Calculated properties

| compound | system | theory | remark | result |
|---|---|---|---|---|
| fluorine substituting for oxygen in amorphous InGaZnO₄ | charge -1, as a fluoride ion, with two electrons trapped near it, with F bonded to Ga at 2.02 Å, Zn at 2.08 Å, Zn at 2.13 Å | DFT (r2SCAN) | a learned potential made the glass; the ion has left its site, so it's more like an interstitial near a neutral vacancy | largest harmonic vibrational wavenumber with only the defect atoms free to move 397 cm^-1; net atomic charge of that F from Bader analysis -0.81 e |
| α-quartz SiO₂ | S substituting for O next to a H interstitial defect, charge -1, C1 symmetry | PBEsol at r²SCAN's lattice | - | bond length r(H–Si) in the defect centre 1.502 Å |
| otherwise hydrogen-terminated Si(111) surface | band of the symmetric Si-Cl stretch of Cl bonded to Si (mixed with the Si-Si stretch of SiH bonded to two Cl and Si; one mode per cell) at the reacting site after the step SiH2Cl2(g) → SiHCl2* + H* (at two neighbouring top atoms (bare Si and bare Si)), 1.2 nm² cell | DFT-PBEsol | not checked against measurements; the product may have lower forms | integrated IR absorption intensity per cell, polarised along the surface normal 19 km/mol |
| vacant surface lattice site on (311)-oriented fcc Cu | ideal cut | DFT (r2SCAN) | not checked against measurements | formation energy E_f, bulk reference 0.29 eV |
| surface reaction CH₂NH₂_ads → CH₂_ads + NH₂_ads over Ru(0001) | - | harmonic transition-state theory on r²SCAN+rVV10//rev-vdW-DF2 | the same calculation in rev-vdW-DF2 missed its lab check on barriers | log10(kf/s⁻¹) at 200 °C 3.1; log10(kf/s⁻¹) at 300 °C 5.1; log10(kf/s⁻¹) at 400 °C 6.5; log10 of the reverse rate constant in s⁻¹ at 300 °C, per site at unit coverages -0.7 |
| amorphous HfO₂ with 6.7 OH/nm² | reaction O-H* + Ru(EtCp)(NC4H4) → O-Ru(EtCp)* + pyrrole (Ru(EtCp)(NC4H4) = (ethylcyclopentadienyl)(pyrrolyl)ruthenium), 1.19 nm² cell | HSE06-D3(BJ)//r²SCAN+rVV10 | r2SCAN+rVV10 missed its lab check on barriers; one patch of a glass that a learned potential made | activation barrier relative to the adsorbed state 1.93 eV; TS energy relative to separated reactants -0.19 eV |
| MoH2(EtCp)2 adsorbed on Mo(110) | - | rev-vdW-DF2 | - | minimum Mo(ads)-Mo(surf) bond distance 2.67 Å; shortest adsorbate-to-substrate C–Mo bond distance 2.15 Å; shortest adsorbate-to-substrate H–Mo bond distance 1.90 Å; maximum C-C bond length within the adsorbate 1.53 Å; longest intra-adsorbate Mo-C bond length 2.42 Å; longest intra-adsorbate Mo-H bond length 2.09 Å |
| free-standing Hf₀.₅Zr₀.₅O₂ slab (parent phase: polar orthorhombic Pca21, orientation: (011), cation layers: 8) | polar axis c, Hf and Zr in alternate planes, with 1 × (O replaced by NH) on each face per 37 Å² cell, faces named by its polarization as cut | PBEsol on r²SCAN+rVV10 geometries | not checked against measurements | total energy of the corresponding bulk phase relative to the bulk m-phase (P21/c) 55.2 meV per cation |